Simulation summary

Formula, System, Functional, Remark, C_Q(¹⁷O) [MHz]
a-InGaZnO₄ at a low density of 5.24 g/cm³, "O atom (bonded to 1 In, 2 Ga and 1 Zn; 2.99 Å from the defect) at interstitial H (charge +1; as a hydroxyl; nearest metals Ga at 2.4 Å, Ga at 2.6 Å, In at 2.8 Å, In at 3.1 Å and Zn at 3.3 Å)", LAK on r2SCAN geometries, such values missed their lab check; a learned potential made the glass; includes a lasting rearrangement of the glass, -2.08
a-In–Ga–Zn–O with cation ratio In:Ga:Zn = 3:2:1, "O atom (bonded to 2 In and 2 Ga; 3.49 Å from the defect) at an O vacancy with one H 2.0 Å away (charge -1; as H on metal; the missing O was bonded to 3 In and 1 Ga; the metals nearest to the vacant site are Ga at 1.8 Å, In at 1.8 Å, In at 2.2 Å, In at 2.4 Å and Ga at 3.8 Å)", LAK on r2SCAN geometries, "such values missed their lab check; a learned potential made the glass; it may ionize in a larger cell; metals trap two of the electrons, and in HSE06 such forms are almost never as stable as charge +1", 3.08
a-InGaO (In:Ga = 1:1), "O atom (bonded to 1 In and 2 Ga; 2.89 Å from the defect) at an O vacancy (charge +2; the missing O was bonded to 1 In and 2 Ga; nearest metals Ga at 1.8 Å, Ga at 2.3 Å, In at 2.5 Å, In at 3.1 Å and In at 3.4 Å)", LAK on r2SCAN geometries, such values missed their lab check; a learned potential made the glass, 5.22
amorphous Ga-Zn oxide (Ga:Zn = 1:1), "O atom (bonded to 3 Ga at 1.85 to 1.95 Å), defect-free, quenched sample 7", LAK on r2SCAN geometries, such values missed their lab check; a learned potential made the glass, 4.09